PuRu2 (space group Fd-3m) | SOGGA | ΔHf: -0.16 eV atom⁻¹
In3Ga4SbAs6 (space group Cm) | PBEsol+D3 (remark: doubtful: it includes the strain energy of another functional's geometry) | ΔHf: -0.22 eV atom⁻¹
RuNi6Pd2 (space group Immm) | DFT-PBEsol (remark: doubtful) | ΔHf: 0.08 eV atom⁻¹
MgCdGe (space group F-43m) | MS0 | ΔHf: -0.10 eV atom⁻¹
Mg2ScZn (space group I4/mmm) | DFT-HSE06 (remark: doubtful: it includes the strain energy of another functional's geometry) | ΔHf: -0.18 eV atom⁻¹
CaYCo (space group Cmcm), ferromagnetic | DFT-r2SCAN | ΔHf: -0.06 eV atom⁻¹
LiCdBr3 (space group C2/m) | optB88-vdW | ΔHf: -1.39 eV atom⁻¹
BeHgZn3Se5 (space group Imm2) | DFT-PBEsol | ΔHf: -0.56 eV atom⁻¹
Au9AgIn2 (space group I4/mmm), ordering with I4/mmm symmetry, 67% of pairs unlike | vdW-DF2 (remark: doubtful: it includes the strain energy of another functional's geometry) | ΔHf: 0.10 eV atom⁻¹
LaSr3Pd (space group I4mm) | AM05 | ΔHf: -0.13 eV atom⁻¹
HfZrSi2O8 (space group P-42m) | DFT-PBEsol | ΔHf: -2.74 eV atom⁻¹
MoCo4Ga3 (space group P4/mmm) | PET-OMat-S (machine-learned potential) | ΔHf: -0.20 eV atom⁻¹